Simulation summary

At the r2SCAN0 level, Zn$_{7}$S$_{6}$Te [R3m] shows a calculated maximum bandgap in the neighbourhood of the Fermi energy of 2.054 eV and a calculated HOMO-LUMO gap of 2.054 eV. At the HSE06 hybrid DFT level, Ca$_{5}$Sn$_{3}$H [Fmmm] shows a mean density of states in a window of roughly ±0.4 eV centred on E$_{F}$ of 0.394 states/eV per atom. At the HSE06 hybrid DFT level, a neutral vacancy on the Se sublattice (V$_{\mathrm{Se}}$) (next to 1 Ca and 2 Th) in Rb$_{2}$CaThSe$_{4}$ [P2/m] (32-atom host supercell) shows a calculated maximum bandgap in the neighbourhood of the Fermi energy of 2.140 eV and a calculated HOMO-LUMO gap of 0.573 eV. At the HSE06 hybrid DFT level, a (001) film of MgScPt (slab thickness of about 8 Å, surface indexed in the ordered cell) shows a work function of 3.37 eV. According to DFT (PBEsol), a neutral F interstitial defect (F$_{\mathrm{i}}$) in MgCd$_{3}$Hg$_{4}$Te$_{8}$ [Pmm2] (32-atom supercell, referenced to the pure elements) has a formation energy E$_{f}$ of -1.73 eV. At the DFT-LDA level, alpha-Mg$_{2}$C$_{3}$(100) surface (t$_{film}$ = 7.9 Å) (remark: doubtful: it includes the strain energy of another functional's geometry) shows an E$_{surf}$ of 1.58 J/m². At the HSE06 hybrid DFT level, TiPd$_{2}$Zn$_{3}$(110) surface [P4mm] (t$_{film}$ = 4.5 Å) shows a net spin moment of 0.22 μB per atom. According to r2SCAN meta-GGA, Cu4AlGa3Te8 [C2] has an average volume per atom of 27.4 Å^3/atom. According to DFT (PBEsol), K$_{2}$SiF$_{2}$Br$_{2}$Cl$_{2}$ [Fmmm] has a Γ-point frequency of the computational cell's topmost phonon branch of 845.3 cm⁻¹. At the r2SCAN meta-GGA level, neutral antisite Nb on the Ru sublattice (Nb$_{\mathrm{Ru}}$) (site 1 of 2) in Nb$_{5}$Ru$_{3}$ [P4/mmm] (32-atom host supercell) shows a mean outward relaxation of the nearest neighbours around the defect of 0.014 angstrom and a largest host-atom relaxation distance of 0.028 angstrom. According to DFT-LDA, Ti substituting for Bi (site 2 of 3) in Bi2S3 [P-1] (1 in 12) (remark: doubtful: the moment doesn't fit the electron count, so bands are partly filled on this k-mesh) has a total spin magnetic moment of the cell of 0.763 Bohr magnetons and a maximum atom-resolved spin moment of 0.507 Bohr magnetons. At the HSE06 hybrid DFT level, BaV$_{2}$CoO$_{8}$(10$\bar{1}$0) surface [P$\bar{3}$] (t$_{film}$ = 4.5 Å) shows a net spin moment of 0.08 μB per atom. According to SG4, Rb8K4As3P [Imm2] has an E$_{form}$ of -0.20 eV/atom. According to DFT (PBEsol), NaYTl$_{2}$Cl$_{6}$(11$\bar{2}$0) surface [R$\bar{3}$] (t$_{film}$ = 15.0 Å) has an E$_{surf}$ of 0.25 J/m². According to HSE06 hybrid DFT, Ca$_{3}$InO [P6$_{3}$/mmc] has a calculated E$_{g}$ of 0.00 eV. At the DFT (PBEsol) level, Sc substituting for Mg in MgPt3O6 [Cmmm] (1 in 4) shows an energy of substitution of -1.75 eV. At the N12-SX level, CdNiF$_{4}$(100) surface [Cmmm] (t$_{film}$ = 10.4 Å) shows a calculated E$_{g}$ of 4.17 eV. According to r2SCAN meta-GGA, the (010) surface of Mg5VO6 [C2/m] (4.5 Å film) has an E$_{surf}$ of 2.31 J/m². At the AM05 level, Ge3Se5O [P1] (remark: doubtful: it includes the strain energy of another functional's geometry) shows a mixing energy relative to GeO$_{2}$ and GeSe$_{2}$ in the P3121 structure of 40.09 meV atom⁻¹. According to r2SCAN meta-GGA, CsCuCoS$_{2}$ [I$\bar{4}$m2] has a net spin moment of 0.60 μB per atom. According to WC, a (110) film of SrLa2 (about 8 Å thick) has a mean density of states in a window of roughly ±0.2 eV centred on E$_{F}$ of 1.539 states/eV per atom. At the DFT (PBEsol) level, Ba$_{5}$Sr$_{2}$ [R$\bar{3}$m] shows a c$_{33}$ of 26.00 GPa, a c$_{44}$ of 5.45 GPa, a Poisson's ratio (Voigt–Reuss–Hill average) of 0.238, a longitudinal sound speed in the polycrystalline material of 2.264 km s⁻¹, an aggregate shear-wave velocity V$_{S}$ of 1.327 km s⁻¹ and a Debye temperature from elastic wave velocities of 114.4 K. At the HSE06+D3 level, InClBr$_{2}$ [P1] shows an average volume per atom of 31.2 Å^3/atom. At the SevenNet-l3i5 (machine-learned potential) level, an In-on-Ag substitution (In$_{\mathrm{Ag}}$) in Ti$_{3}$AgCu$_{4}$ [Pmm2] (1/4 substitution) shows an energy of substitution of -0.56 eV.